Calculated properties

optPBE-vdW run on magnesium monoxide (MgO), nickel substituting for magnesium (Ni_Mg), 1 in every 27 substituted finished: total spin moment m_s of the cell = 2 Bohr magnetons, largest local spin magnetic moment μ_spin = 1.536 Bohr magnetons
HSE06 run on CdK2GeO4(100) slab in #82, 11.8 Å thick film finished: EA = 2.73 eV
r²SCAN run on AlInCo2Ir2Hf2 in #115, rhodium substituting for cobalt (Rh_Co), 1 in every 8 substituted finished: unit-cell parameter a = 4.446 Å, lattice constant c = 6.328 Å, mean distance between the dopant and its 14 nearest neighbours = 2.924 Å, relative variation of the volume per atom = 0.559 %
HSE06 run on Cr2MnGeSe6 in #146 finished: D(E) averaged from about 0.4 eV below to about 0.4 eV above E_F = 0.200 states/eV per atom, spin polarization near E_F = 27.07 %, largest local spin magnetic moment μ_spin = 4.397 Bohr magnetons
PET-OMat-S (machine-learned potential) run on Ni4Pt3CoFe in #8 finished: volume per atom = 12.6 A^3/atom
HSE06 run on In5Ti2(100) slab in #127, 14.9 Å thick film finished: D(E) averaged from about 0.2 eV below to about 0.2 eV above E_F = 0.603 states/eV per atom
vdW-DF-C09 run on InAuPd4 in #12 (remark: doubtful: it includes the strain energy of another functional's geometry) finished: ΔH_f = -0.29 eV/atom
HSE06+D3(BJ) run on Bi2Te3-type indium sesquitelluride, silicon substituting for tellurium (Si_Te) (6-fold site), 1 in every 21 substituted finished: D(E) averaged from about 0.4 eV below to about 0.4 eV above E_F = 0.319 states/eV per atom
SevenNet-l3i5 (machine-learned potential) run on magnesium hafnate (MgHfO3) in #148 finished: elastic stiffness coefficient c44 = 62.11 GPa, ν_H = 0.293, longitudinal wave velocity of the polycrystalline aggregate = 5.747 km/s, S-wave velocity of the polycrystalline material = 3.108 km/s, Debye temperature from elastic constants = 454.6 K
r²SCAN run on Ti2Co3Ir2Pt in C2/m finished: D(E) averaged from about 0.4 eV below to about 0.4 eV above E_F = 0.860 states/eV per atom, Voigt–Reuss–Hill shear modulus = 158.7 GPa, Hill-averaged Young's modulus = 397.5 GPa, energy relative to the composition-weighted average of Ti2Co3Ir3 and Ti2Co3Pt3 in their R-3m forms = 24.36 meV atom⁻¹, ν_H = 0.252, longitudinal wave velocity of the polycrystalline aggregate = 5.939 km/s
r2SCAN+rVV10 run on ZrMg2O4(010) slab in #12, 6.6 Å thick film finished: ionization energy = 5.45 eV
PET-OMat-S (machine-learned potential) run on MnReFe4Al6 in C2/m finished: Voigt–Reuss–Hill shear modulus = 55.77 GPa, Hill-averaged Young's modulus = 150.1 GPa, highest Γ-point phonon frequency of the simulation cell = 407.0 1/cm, ν_H = 0.345, longitudinal wave velocity of the polycrystalline aggregate = 5.862 km/s, S-wave velocity of the polycrystalline material = 2.849 km/s
r²SCAN run on 9M-barium iridium trioxide, antimony substituting for iridium (Sb_Ir) (site 3 of 4), 1 in every 6 substituted finished: D(E) averaged from about 0.4 eV below to about 0.4 eV above E_F = 0.249 states/eV per atom, total spin moment m_s of the cell = 1.998 Bohr magnetons, largest local spin magnetic moment μ_spin = 0.615 Bohr magnetons
EV93 run on Zn5MgO6(100) slab in #12, 19.1 Å thick film finished: EA = 3.11 eV
GGA-PBEsol run on Sr5Si2Bi in I4/mcm, neutral Si vacancy, 32-atom cell (remark: doubtful: it relaxed to a cell whose proportions differ from the given one's by over 8%) finished: D(E) averaged from about 0.4 eV below to about 0.4 eV above E_F = 0.476 states/eV per atom
HSE06 run on ZnRh5W4(101) slab in #123, 10.9 Å thick film (remark: doubtful: it includes the strain energy of another functional's geometry) finished: surface formation energy = 3.05 J/m^2
PET-MAD-S 1.6 (machine-learned potential) run on Sn2Al3PtCa3 in #189 finished: lowest optical phonon frequency at Γ (imaginary shown as negative) = 79.67 1/cm
WC run on Pt2MgSi2(010) slab in #12, 6.8 Å thick film finished: calculated VBM–CBM gap = 0.00 eV
DD-r2SCANH run on cubic strontium titanium trioxide, molybdenum substituting for titanium (Mo_Ti), 1 in every 8 substituted (remark: doubtful) finished: total spin moment m_s of the cell = 0.500 Bohr magnetons, largest local spin magnetic moment μ_spin = 0.564 Bohr magnetons
GGA-PBEsol run on VNaF4(001) slab in #14, 7.3 Å thick film finished: EA = 3.99 eV
MACE-MPA-0 (machine-learned potential) run on Sn4ZnCo2 in #166 finished: lowest optical phonon frequency at Γ (imaginary shown as negative) = 65.46 1/cm
HSE06 run on NiPtCoSi3(11-20) slab in #160, 7.4 Å thick film (remark: doubtful: the cells may differ in a second way, such as a distortion that only some of them made, so their differences needn't come from the stated change) finished: D(E) averaged from about 0.2 eV below to about 0.2 eV above E_F = 0.337 states/eV per atom
HSE06 run on Bi3AsS3(010) slab in #11, 6.2 Å thick film finished: surface formation energy = 0.54 J/m^2
GGA-PBEsol run on Y6Sb5Se in C2/m, (010) surface, 6.4 Å film finished: D(E) averaged from about 0.2 eV below to about 0.2 eV above E_F = 0.559 states/eV per atom
GGA-PBEsol run on dimagnesium tricarbide (Mg2C3) in #12, (100) slab, 18.6 Å thick film finished: surface formation energy = 1.80 J/m^2
PET-OMat-S (machine-learned potential) run on bismuth oxysulphide (Bi2O2S) in #58, (100) slab, 3.8 Å thick film finished: surface formation energy = 0.28 J/m^2
GGA-PBEsol run on Zn2HgMg3Te6 in #156, thallium substituting for mercury (Tl_Hg), 1 in every 4 substituted (remark: doubtful: the moment doesn't fit the electron count, so bands are partly filled on this k-mesh) finished: total spin moment m_s of the cell = 0.563 Bohr magnetons, largest local spin magnetic moment μ_spin = 0.099 Bohr magnetons
HSE06 run on ZnHgSeTe(100) slab in #31, 8.5 Å thick film finished: calculated direct band gap = 1.903 eV
HSEsol+SOC run on NbWS3Se, Br substituting for Se in a sheet, 1 in 6 finished: D(E) averaged from about 0.4 eV below to about 0.4 eV above E_F = 0.253 states/eV per atom
SevenNet-0 (machine-learned potential) run on Ba2MgF6 in P-3m1 (remark: without LO-TO splitting) finished: maximum zone-center phonon frequency (no LO-TO splitting) = 416 1/cm
SG4 run on Al2HgZn3Ba2Ge2 in #5 (remark: doubtful: it includes the strain energy of another functional's geometry) finished: ΔH_f = -0.36 eV/atom
HSE06 run on AgPdSrGe2 in #119, antimony substituting for germanium (Sb_Ge), 1 in every 10 substituted finished: ΔE_sub = -0.45 eV